First-principles data

Formula, Space group, Case, Method, Result
Rh4CoGa5, P4/mmm, "(110) surface, 8.4 Å film", hybrid DFT (HSE06), DOS near EF (about ±0.2 eV) 0.290 states/eV per atom; spin polarization near EF -5.38 %; largest single-site spin moment (m_max) 1.768 Bohr magnetons
(10-11)-oriented Co₃Sn₄ surface, R-3m, thickness t = 10.3 Å, DFT (LDA), DOS near EF (about ±0.2 eV) 0.976 states/eV per atom